Calculated properties

r2SCAN+D3(BJ) run on BiTeCl (space group P63mc), -0.75% uniaxial strain along [0001] finished: lowest zone-centre optic mode frequency (negative when imaginary) = 19.77 1/cm
DFT-PBEsol run on WVS4, sheet finished: lowest zone-centre optic mode frequency (negative when imaginary) = 142.9 1/cm
DFT (r2SCAN) run on BaGaGeH (space group P3m1), +4.5% biaxial strain in the (11-20) plane, other dimensions held finished: lowest zone-centre optic mode frequency (negative when imaginary) = 81.72 1/cm
PET-OMat-S (machine-learned potential) run on CoRuGeSi (space group P4mm) finished: lowest zone-centre optic mode frequency (negative when imaginary) = 121.1 1/cm
DFT-PBEsol run on TaWC2 (space group P4/mmm) finished: lowest zone-centre optic mode frequency (negative when imaginary) = 116.0 1/cm
MACE-MPA-0 (machine-learned potential) run on La2Ti2O5Se (space group P4/mmm) finished: lowest zone-centre optic mode frequency (negative when imaginary) = -109.7 1/cm
DFT-PBEsol run on ordered ZnTe0.5S0.5 (space group P-4m2) finished: lowest zone-centre optic mode frequency (negative when imaginary) = 67.39 1/cm
DFT-PBEsol run on TaSiAs (space group P4/nmm) finished: lowest zone-centre optic mode frequency (negative when imaginary) = 93.56 1/cm
PET-OMAD-S (machine-learned potential) run on Ba2LaTaO6 (space group R-3) finished: lowest zone-centre optic mode frequency (negative when imaginary) = 78.22 1/cm
PBE+D3(BJ) run on WSTe (space group P-6m2), +1.2% biaxial strain in the (0001) plane finished: lowest zone-centre optic mode frequency (negative when imaginary) = 28.91 1/cm
DFT (LDA) run on wurtzite CdO finished: lowest zone-centre optic mode frequency (negative when imaginary) = 52.12 1/cm
WC run on ordered HgS0.5Se0.5 (space group P3m1) finished: lowest zone-centre optic mode frequency (negative when imaginary) = 21.57 1/cm
rigid-ion Morse (force field) run on MgZnO2 (space group R3m), -2.25% biaxial strain in the (10-10) plane, other dimensions held finished: lowest zone-centre optic mode frequency (negative when imaginary) = 103.0 1/cm
Tersoff (force field) run on BC8 Ge finished: lowest zone-centre optic mode frequency (negative when imaginary) = 112.5 1/cm
DFT-PBEsol run on Ba2SnPbO6 (space group P4/mmm) finished: lowest zone-centre optic mode frequency (negative when imaginary) = 73.66 1/cm
DFT (LDA) run on La2O3 (space group P-3m1), +2.4% biaxial strain in the (10-10) plane, other dimensions held finished: lowest zone-centre optic mode frequency (negative when imaginary) = 100.2 1/cm